Formula & Space group & System & Theory & Result & measured \\
\hline
Cs2AgBiCl6 double perovskite & Fm-3m & - & PBEsol & computed smallest direct gap 2.659 eV & - \\
ThPb & I41/amd & - & BLYP & energy of formation -0.22 eV/atom & - \\
rhombohedral antimony trisulfide & R-3m & - & PBE+D3(BJ) & computed band gap 0.20 eV & Sb2S3 (orthorhombic, Pnma): band gap = 1.72 eV (298 K, direct) \\
trigonal Ba$_2$SrO$_3$ & P-3m1 & 4 GPa & SevenNet-l3i5 (machine-learned potential) & volume 19.6 Å³/atom & - \\